DFT results

According to DFT (PBEsol), monoclinic Sn3Ni4Pd4Ge (Cm, #8) has a heat of formation of -0.38 eV per atom.
At the DFT (r2SCAN) level, Nb3Cr3C (Fd-3m) shows a heat of formation of -0.13 eV per atom.
According to DFT (r2SCAN), monoclinic Ga3AlCu2Pt8La2 (Pm, #6) has a heat of formation of -0.84 eV per atom.
At the r²SCAN+SOC level, Hf3TaSb4 (R3) shows a heat of formation of -0.46 eV per atom.
According to LAK, monoclinic BiLiSrTe3 (P2_1/m, #11) (remark: doubtful: it includes the strain energy of another functional's geometry) has a heat of formation of -0.90 eV per atom.
According to PET-MAD-S 1.6 (machine-learned potential), tetragonal Mo5V3 (P4/mmm, #123) has a heat of formation of -0.14 eV per atom.
At the r²SCAN+D3(BJ)-ATM+SOC level, monoclinic In3P2As (Pm, #6) (remark: doubtful: it includes the strain energy of another functional's geometry) shows a heat of formation of -0.36 eV per atom.
At the DFT (r2SCAN) level, monoclinic GaInAl2N4 (Cm, #8) shows a heat of formation of -0.97 eV per atom.
At the DFT (LDA) level, tetragonal In2ScY5N2 (I4/mmm, #139) (remark: doubtful: it includes the strain energy of another functional's geometry) shows a heat of formation of -1.33 eV per atom.
According to MACE-MPA-0+D3(BJ) (machine-learned potential), Ir2Sb2TeS (P21) has a heat of formation of -0.48 eV per atom.
At the MACE-MPA-0 (machine-learned potential) level, FePt8 (I4/mmm) shows a heat of formation of -0.12 eV per atom.
According to optPBE-vdW, monoclinic Pt4Ta4SiGe3 (Pm, #6) (remark: doubtful: it includes the strain energy of another functional's geometry) has a heat of formation of -0.41 eV per atom.
At the DFT (r2SCAN) level, tetragonal SnMnFe2N (P4/mmm, #123) (remark: doubtful) shows a heat of formation of -0.02 eV per atom.
According to DFT (PBEsol), Al5PSb4 (I-4) has a heat of formation of -0.20 eV per atom.
According to DFT (PBEsol), cubic RhLiNa2H6 (Fm-3m, #225) has a heat of formation of -0.39 eV per atom.
According to MACE-MPA-0 (machine-learned potential), monoclinic Rb2P2MnS6 (P2_1/c, #14) has a heat of formation of -0.74 eV per atom.
At the SCAN level, tetragonal AuKSeS (I4/m, #87) (remark: doubtful: it includes the strain energy of another functional's geometry) shows a heat of formation of -0.75 eV per atom.
At the DFT (r2SCAN) level, orthorhombic Pt6Mg5Ca (Cmmm, #65) shows a heat of formation of -0.87 eV per atom.
At the mBEEF level, orthorhombic PdIrLa2 (Amm2, #38) (remark: doubtful: it includes the strain energy of another functional's geometry) shows a heat of formation of -0.82 eV per atom.
At the hybrid DFT (HSE06) level, monoclinic ZnNaRbS2 (C2/c, #15) shows a heat of formation of -1.12 eV per atom.
At the r²SCAN+rVV10 level, tetragonal Ag4LaMg8 (I4/mmm, #139) shows a heat of formation of -0.17 eV per atom.
According to DFT (PBEsol), orthorhombic AgKO2 (Cmcm, #63) has a heat of formation of -0.76 eV per atom.
According to AM05, orthorhombic TlLi2AsSe2S2 (Fmm2, #42) has a heat of formation of -0.57 eV per atom.
According to DFT (r2SCAN), orthorhombic IrFeVTa5 (Pmm2, #25) has a heat of formation of -0.22 eV per atom.
At the r²SCAN+D3(BJ)-ATM level, a sheet of Te2As2S (P-1) (1 layer) shows a heat of formation of 0.04 eV per atom.
According to hybrid DFT (HSE06), monoclinic In2MgS2Te2 (C2, #5) has a heat of formation of -0.76 eV per atom.
According to DFT (PBEsol), orthorhombic Ir2Ti (Cmmm, #65) has a heat of formation of -0.80 eV per atom.
Experiment gives CuBr2 (C2/m) a formation enthalpy of -141.8 kJ/mol (monoclinic). According to DFT (LDA), monoclinic copper(II) bromide (C2/m, #12) (remark: doubtful: it includes the strain energy of another functional's geometry) has a heat of formation of -0.55 eV per atom.
According to SevenNet-0 (machine-learned potential), Hf3ZrN3 (R3m) has a heat of formation of -1.53 eV per atom.
At the PET-OMat-S (machine-learned potential) level, Ca5Pb3 (P63/mcm) shows a heat of formation of -0.54 eV per atom.
At the DFT (PBEsol) level, rhombohedral Mo3Si4C7 (R3m, #160) shows a heat of formation of 0.14 eV per atom.
At the BEEF-vdW level, hexagonal In3Pt2PdTi3 (P-6, #174) shows a heat of formation of -0.45 eV per atom.